| Crystal | Space group | Case | Functional | Seebeck coefficient at 600 K (doping 1e+18 per cm³) [μV/K] | Seebeck coefficient at 600 K (doping 1e+19 per cm³) [μV/K] | Seebeck coefficient at 600 K (doping 1e+20 per cm³) [μV/K] | Seebeck coefficient at 600 K (doping 1e+21 per cm³) [μV/K] |
|---|---|---|---|---|---|---|---|
| InTaO4 | Cmmm | holes | r2SCAN+SOC | 684 | 486 | 293 | 138 |